tetragonal intermetallic Mg3In2Bi in P4/mmm; r²SCAN; ⟨V_Bader⟩(Mg) 8.8 Å^3; ⟨V_Bader⟩(In) 39.0 Å^3; ⟨V_Bader⟩(Bi) 40.6 Å^3
monoclinic intermetallic La4NiAl in P2_1/m; r²SCAN; ⟨V_Bader⟩(La) 28.0 Å^3; ⟨V_Bader⟩(Ni) 25.3 Å^3; ⟨V_Bader⟩(Al) 36.7 Å^3
CsIF8 in P4/nmm; r²SCAN; ⟨V_Bader⟩(Cs) 34.6 Å^3; ⟨V_Bader⟩(I) 7.5 Å^3; ⟨V_Bader⟩(F) 14.5 Å^3
tetragonal strontium scandium arsenide SrScAs in I4/mmm; r2SCAN+rVV10; ⟨V_Bader⟩(Sr) 21.2 Å^3; ⟨V_Bader⟩(Sc) 17.7 Å^3; ⟨V_Bader⟩(As) 38.9 Å^3
orthorhombic intermetallic Sr3In3Ga2 in Cmcm; r²SCAN; ⟨V_Bader⟩(Sr) 21.7 Å^3; ⟨V_Bader⟩(In) 35.8 Å^3; ⟨V_Bader⟩(Ga) 29.1 Å^3
tetragonal intermetallic CoPtCu in P4/nmm; r²SCAN; ⟨V_Bader⟩(Co) 10.6 Å^3; ⟨V_Bader⟩(Pt) 16.5 Å^3; ⟨V_Bader⟩(Cu) 10.9 Å^3
tetragonal Pd4Ca2GeSb3 in P-4m2; r²SCAN; ⟨V_Bader⟩(Ca) 14.9 Å^3; ⟨V_Bader⟩(Pd) 22.2 Å^3; ⟨V_Bader⟩(Ge) 20.4 Å^3; ⟨V_Bader⟩(Sb) 25.7 Å^3
triclinic MgAs2I8 in P-1; r2SCAN+rVV10; ⟨V_Bader⟩(Mg) 6.5 Å^3; ⟨V_Bader⟩(As) 19.7 Å^3; ⟨V_Bader⟩(I) 45.0 Å^3
trigonal SnCsSbF6 in P3; r²SCAN; ⟨V_Bader⟩(Cs) 37.7 Å^3; ⟨V_Bader⟩(Sn) 26.5 Å^3; ⟨V_Bader⟩(Sb) 20.0 Å^3; ⟨V_Bader⟩(F) 16.8 Å^3
orthorhombic intermetallic Nb3MoIr4 in Pmmm; r²SCAN; ⟨V_Bader⟩(Nb) 12.4 Å^3; ⟨V_Bader⟩(Mo) 13.3 Å^3; ⟨V_Bader⟩(Ir) 18.5 Å^3
Y3NiIn3Ge2 in P-62m; r²SCAN; ⟨V_Bader⟩(Y) 16.7 Å^3; ⟨V_Bader⟩(Ni) 18.0 Å^3; ⟨V_Bader⟩(In) 23.5 Å^3; ⟨V_Bader⟩(Ge) 28.0 Å^3
monoclinic intermetallic SrRhPdBi2 in P2_1/m; r2SCAN+rVV10; ⟨V_Bader⟩(Sr) 20.2 Å^3; ⟨V_Bader⟩(Rh) 22.6 Å^3; ⟨V_Bader⟩(Pd) 24.4 Å^3; ⟨V_Bader⟩(Bi) 27.9 Å^3
trigonal As2Te in P-3m1; r2SCAN+rVV10; ⟨V_Bader⟩(As) 22.2 Å^3; ⟨V_Bader⟩(Te) 30.4 Å^3
Mg4AuIn in Pmmm; r²SCAN; ⟨V_Bader⟩(Mg) 8.4 Å^3; ⟨V_Bader⟩(Au) 48.9 Å^3; ⟨V_Bader⟩(In) 50.8 Å^3
orthorhombic francium zinc sulfide Fr2Zn3S4 in Ibam; r2SCAN+rVV10; ⟨V_Bader⟩(Fr) 37.5 Å^3; ⟨V_Bader⟩(Zn) 13.3 Å^3; ⟨V_Bader⟩(S) 29.6 Å^3
CsV2AsO8 in P-3; r²SCAN; ⟨V_Bader⟩(Cs) 35.3 Å^3; ⟨V_Bader⟩(V) 7.8 Å^3; ⟨V_Bader⟩(As) 5.6 Å^3; ⟨V_Bader⟩(O) 16.1 Å^3
triclinic C13H18N4O3S in P-1; r2SCAN+rVV10; ⟨V_Bader⟩(C) 8.8 Å^3; ⟨V_Bader⟩(H) 5.7 Å^3; ⟨V_Bader⟩(O) 16.0 Å^3; ⟨V_Bader⟩(N) 12.1 Å^3; ⟨V_Bader⟩(S) 32.0 Å^3
hexagonal Sc2CBi in P6_3/mmc; r²SCAN; ⟨V_Bader⟩(Sc) 11.0 Å^3; ⟨V_Bader⟩(C) 19.2 Å^3; ⟨V_Bader⟩(Bi) 34.0 Å^3
orthorhombic intermetallic Ca2Cu3In in Fmmm; r²SCAN; ⟨V_Bader⟩(Ca) 14.6 Å^3; ⟨V_Bader⟩(Cu) 23.2 Å^3; ⟨V_Bader⟩(In) 30.8 Å^3
monoclinic TiTeSe in P2/m; r2SCAN+rVV10; ⟨V_Bader⟩(Ti) 10.2 Å^3; ⟨V_Bader⟩(Te) 35.1 Å^3; ⟨V_Bader⟩(Se) 29.2 Å^3
monoclinic rubidium calcium tin selenide Rb2CaSn2Se4 in C2/m; r2SCAN+rVV10; ⟨V_Bader⟩(Rb) 28.5 Å^3; ⟨V_Bader⟩(Ca) 14.1 Å^3; ⟨V_Bader⟩(Sn) 25.4 Å^3; ⟨V_Bader⟩(Se) 39.8 Å^3
hexagonal intermetallic Lu2Ni17 in P6_3/mmc; r²SCAN; ⟨V_Bader⟩(Lu) 13.5 Å^3; ⟨V_Bader⟩(Ni) 11.8 Å^3
orthorhombic intermetallic Zr3FeIr2 in Cmmm; r²SCAN; ⟨V_Bader⟩(Zr) 13.3 Å^3; ⟨V_Bader⟩(Fe) 17.3 Å^3; ⟨V_Bader⟩(Ir) 23.7 Å^3
SbBr11 in P-1; r2SCAN+rVV10; ⟨V_Bader⟩(Sb) 15.2 Å^3; ⟨V_Bader⟩(Br) 34.5 Å^3